DFT results

crystal, method, remark, result
P4/nmm NdOCl(001) on F-43m InP(110), r²SCAN+rVV10 with HSE06 band edges, 4f levels left out, VBM of NdOCl relative to InP -2.42 eV; CBM of NdOCl relative to InP 2.13 eV
monoclinic Al₂O₃ (100) with a LaCuO₂ (011̄2) overlayer, r²SCAN+rVV10 with HSE06 band edges, -, VBM of LaCuO₂ relative to Al₂O₃ 1.45 eV; CBM of LaCuO₂ relative to Al₂O₃ -1.38 eV
Cmce LaOS(201) on Fm-3m SrS(100), r²SCAN+rVV10 with HSE06 band edges, -, VBM of LaOS relative to SrS 0.846 eV; CBM of LaOS relative to SrS -0.0566 eV
"C2/m In2Si2O7(010) on I-42d AgGaSe2(110), fit 2", r²SCAN+rVV10 with HSE06 band edges, -, VBM of In₂Si₂O₇ relative to AgGaSe₂ -2.68 eV; CBM of In₂Si₂O₇ relative to AgGaSe₂ 0.708 eV
Sn₂S₃ (101) with a cubic ZnS (110) overlayer, r²SCAN+rVV10 with HSE06 band edges, -, VBM of ZnS relative to Sn₂S₃ -1.08 eV; CBM of ZnS relative to Sn₂S₃ 1.10 eV
Cu₂CdGeTe₄ (110) with a MoSe₂ (0001) overlayer, r²SCAN+rVV10 with HSE06 band edges, -, VBM of MoSe₂ relative to Cu₂CdGeTe₄ -0.633 eV; CBM of MoSe₂ relative to Cu₂CdGeTe₄ 0.243 eV
Sb₂Te₂Se (0001) with a SbI₃ (0001) overlayer, r²SCAN+rVV10 with HSE06 band edges, -, VBM of SbI₃ relative to Sb₂Te₂Se -1.52 eV; CBM of SbI₃ relative to Sb₂Te₂Se 0.462 eV
PbSe (100) with an Ar (111) overlayer, r²SCAN+rVV10 with HSE06 band edges, -, VBM of Ar relative to PbSe -6.49 eV; CBM of Ar relative to PbSe 3.61 eV